Computed values

MoW3Te3Se5 in Pm
functional: PBE
remark: doubtful: it includes the strain energy of another functional's geometry
mixing enthalpy with respect to Pm W3MoTe8 and Pm W3MoSe8: -9.261 meV per atom

W3MoTe7Se in Pm
functional: MACE-MPA-0 (machine-learned potential)
remark: doubtful: it includes the strain energy of another functional's geometry
mixing enthalpy with respect to Pm W3MoTe8 and Pm W3MoSe8: 18.43 meV per atom

MoW3Te2Se6 in Pm
functional: PBE
remark: doubtful: it includes the strain energy of another functional's geometry
mixing enthalpy with respect to Pm W3MoTe8 and Pm W3MoSe8: -12.63 meV per atom